Computed values

Lu2Ni2In in #127 by optB88-vdW => calculated Eg 0.00 eV
HfRhCuAl in #216 by PBEsol => DOS near EF (about ±0.2 eV) 0.592 states/eV per atom, average Fermi velocity 4.172 10⁵ m/s, Hill-averaged shear modulus GH 41.78 GPa, Hill-averaged Young's modulus 116.0 GPa, stiffness matrix element C11 209.1 GPa, stiffness matrix element C12 155.2 GPa
La2PtCuGe4 in #38 by PET-MAD-S 1.6 (machine-learned potential) => Hill-averaged shear modulus GH 35.45 GPa, Hill-averaged Young's modulus 92.64 GPa, polycrystalline Poisson's ratio ν (Hill average) 0.306, aggregate compressional wave velocity VP 3.905 km s⁻¹, isotropic aggregate VS 2.063 km s⁻¹, Debye temperature derived from elastic moduli 250.4 K
PdHF6 in #12, neutral fluorine vacancy (2-fold site), 32-atom cell, from the pure elements by rev-vdW-DF2 => E_form 2.40 eV
ThZn4 in #139, (100) surface plane, 4.2 Å film by optPBE-vdW (remark: doubtful) => DOS near EF (about ±0.2 eV) 0.697 states/eV per atom
wolframite-type MgWO4, gold substitutional on magnesium, 1 in 4 by HSE06 (remark: doubtful) => total magnetic moment per cell 0.252 Bohr magnetons, max. atomic spin moment ms 0.160 Bohr magnetons
α-GeTe in R3m, Re substituting for Ge, 1 in 27 by HSE06 => calculated maximum bandgap in the neighbourhood of the Fermi energy 0.513 eV, calculated E_LUMO − E_HOMO 0.513 eV, total magnetic moment per cell 1 Bohr magnetons, max. atomic spin moment ms 0.738 Bohr magnetons [experimental value: undoped GeTe (R3m): optical gap 0.8 eV (crystalline, approximate absorption edge, probably Burstein-shifted above the true gap)]
CdTiTeO6 in #149, (11-20) surface plane, 5.2 Å film by HSEsol => calculated direct gap Eg,dir 3.630 eV
YCu3Al2 in #65, neutral yttrium antisite on the copper site (12-fold site), 36-atom cell by r2SCAN => average nearest-neighbor outward relaxation at the defect site 0.109 Å, maximum host-atom displacement 0.202 Å
ZrTiMo2C4 in C2/m, (010) surface, 7.7 Å film by HISS => WF 3.63 eV
Y2PtTe in #160, (11-20) surface plane, 12.4 Å film by LDA => DOS near EF (about ±0.2 eV) 0.390 states/eV per atom
Au9CuAg2 in #65 by PET-OMat-S (machine-learned potential) => bulk modulus 124 GPa
Au2Ag7 in #162 by HSE12s (remark: doubtful) => DOS near EF (about ±0.4 eV) 0.262 states/eV per atom
Mn4CrSe8 in R-3m, neutral Se interstitial, 26-atom cell by HSE06 => total magnetic moment per cell 37.67 Bohr magnetons, max. atomic spin moment ms 4.359 Bohr magnetons
Pd3PtGe2 in #15 by r2SCAN => DOS near EF (about ±0.4 eV) 0.190 states/eV per atom
In7NP3As3 in Imm2, Ti substituting for In (site 7 of 7), 1 in 14 by PBEsol (remark: doubtful) => total magnetic moment per cell 0.349 Bohr magnetons, max. atomic spin moment ms 0.231 Bohr magnetons
La2Ir3PtSn4 in #115, neutral lanthanum vacancy, 30-atom cell, from the pure elements by HSE06 (remark: doubtful: it includes the strain energy of another functional's geometry) => E_form 4.79 eV
BaSr3O4 in Pm-3m, As substituting for O (next to 6 Sr), 1 in 16 by HSE06 (remark: doubtful: differences from other cells or methods may come from unequal k-meshes, smearings or other settings) => max. atomic spin moment ms 0.354 Bohr magnetons
stannite Cu2CdSnS4, ruthenium substitutional on tin, 1 in 4 by r2SCAN+rVV10 => calculated maximum bandgap in the neighbourhood of the Fermi energy 0.420 eV, calculated E_LUMO − E_HOMO 0.420 eV [experimental value: undoped Cu2CdSnS4 (tetragonal, I-42m): band gap 1.39 eV]
CsAuTe in Pmma, (001) surface, 7.3 Å film by PET-OMat-S (machine-learned potential) => surface energy γ 0.05 J/m2
ordered Mg0.5Zn0.5Se in #8, neutral magnesium vacancy (site 2 of 4), 32-atom cell by PBEsol+SOC (remark: doubtful: the moment doesn't fit the electron count, so bands are partly filled on this k-mesh) => total magnetic moment per cell 1.772 Bohr magnetons, max. atomic spin moment ms 0.265 Bohr magnetons, maximum absolute site-resolved orbital moment m_orb 0.017 Bohr magnetons
TaCo2B4 in #71, (001) surface plane, 12.4 Å film by LDA => WF 5.35 eV
SrRuP in #129, (100) surface plane, 10.0 Å film by MS1 (remark: doubtful: it includes the strain energy of another functional's geometry) => surface energy γ 1.19 J/m2
La2ZnCrO6 in #148 by mBEEF => calculated maximum bandgap in the neighbourhood of the Fermi energy 2.479 eV, calculated E_LUMO − E_HOMO 0.000 eV
Sn6Te5 in #12 by r2SCAN => formation energy from the elements -0.09 eV per atom
NaAlSi in P4/nmm, Ge substituting for Si, 1 in 8 by PBEsol => DOS near EF (about ±0.4 eV) 0.157 states/eV per atom
Sc2PdAg in #225 by r2SCAN+SOC => DOS near EF (about ±0.4 eV) 0.724 states/eV per atom
Ge2C in #119, (100) surface plane, 7.0 Å film by optPBE-vdW => WF 4.69 eV
TiTa2NiAl8 in #69 by SOGGA => DOS near EF (about ±0.4 eV) 0.500 states/eV per atom
Fe3Co in #129 by PBEsol => formation energy from the elements -0.01 eV per atom
V3C2 in #63, titanium substitutional on vanadium (4-fold site), 1 in 18 by HISS => DOS near EF (about ±0.4 eV) 0.286 states/eV per atom
L12 Pt3Al, indium substitutional on platinum, 1 in 24 by HSE06 => DOS near EF (about ±0.4 eV) 0.383 states/eV per atom